DFT results

Q: What does r2SCAN meta-GGA give for an O atom (bonded to 1 In, 1 Ga and 2 Zn; 1.93 Å from the defect) at an O vacancy (charge +2; the missing O was bonded to 1 Ga and 3 Zn; nearest metals Zn at 1.8 Å, Ga at 2.0 Å, Zn at 2.8 Å, Zn at 2.8 Å and In at 3.5 Å) in low-density a-InGaZnO4 (ρ = 5.24 g/cm³) (remark: not checked against measurements; a learned potential made the glass; includes a lasting rearrangement of the glass; without the cell's charged background, about 0.2 eV higher per unit of positive charge; with the core hole its sign may differ)?
A: The initial-state O 1s binding-energy shift (relative to its element's mean in the defect-free film) is -0.31 eV and the initial-state O 1s binding-energy shift (relative to the same atom without the defect) is 0.02 eV.